DFT results

Crystal	Space group	Method	Remark	Highest-frequency Γ mode without LO–TO splitting [cm^-1]
ZnCd$_{2}$Sc	Fm$\bar{3}$m	GGA-PBEsol	without LO-TO splitting	213